Compound; Space group; Case; Theory; Result
aluminium phosphide (AlP); No. 216; brittle cleavage parallel to the (100) crystallographic plane, cut between atomic planes 1.37 Å apart, with Al outermost on one side and P on the other; DFT-r2SCAN; "rigid separation energy (at a rigid opening of 1.05 Å) 2.724 J/m²; rigid separation energy (at a rigid opening of 1.4 Å) 3.696 J/m²; rigid separation energy (at a rigid opening of 1.9 Å) 4.516 J/m²; rigid separation energy (at a rigid opening of 2.6 Å) 4.957 J/m²; rigid separation energy (at a rigid opening of 3.6 Å) 5.183 J/m²"
gallium(III) nitride (GaN); No. 186; cleavage fracture on a (10-10) plane decorated with B_Ga substitutional defects, wurtzite structure, 1.51 B per nm² or 1 per 4 primitive cells of the plane, neutral cell, cut between atomic planes 1.84 Å apart, with Ga and N outermost on both sides; DFT-r2SCAN; rigid separation energy (rigidly separated, far apart) 4.827 J/m²